Fe2Mn3Ge3 (space group Fmmm, #69) was studied in GGA-PBEsol, where its avg. distance from Fe to its 8 NNs equals 2.457 Å.